DFT results

the aqueous cleavage of the Si-N bond of Si(NH2)2F-NHSiH3 (a cluster model of silicon nitride) by HF2⁻, 1 further explicit water, etchant at 1 mol/L, associative path by B3LYP-D4/C-PCM (remark: this method missed its lab check; probably overstates the barrier, as another protonated group would leave first; with so few waters the separated reactants lie too high, so the etchant seems too reactive; ωB97M-V's Si-N barriers are far below those from measured etch rates) => free energy rise between the two structures that determine the ωB97M-V barrier (25 °C) 45.1 kJ mol⁻¹
outward diffusion of H at the Cu(111) surface, the most weakly bound atom of an adsorbed layer of 9.9 H atoms/nm² (5 per cell), with the others left on the surface, from its most stable site up to 2.15 Å deep to that on the surface by RPBE on rescaled rev-vdW-DF2 geometries (remark: not checked against measurements; the saddle leads to a state with another adatom moved) => overall ΔE‡ (no ZPE correction) 0.19 eV
polar o-phase (Pca21) HfO2 (011) film with 8 layers of metal ions and vacuum on both sides, polar c direction, ε_∥ = -3% (biaxial), both faces bare by LDA on r2SCAN+rVV10 geometries (remark: not checked against measurements) => bulk energy change from the unstrained monoclinic (P21/c) phase to the parent crystal at the slab's strain 87.9 meV per cation
H2 on the (110) surface of molybdenum precovered with 6.2 bromine atoms per nm², 1.12 nm² surface supercell by r2SCAN+rVV10//rev-vdW-DF2 (remark: the same calculation in rev-vdW-DF2 missed its lab check on clean surfaces; it may split as it lands) => adsorption energy difference from the bare surface (positive if weaker) 0.09 eV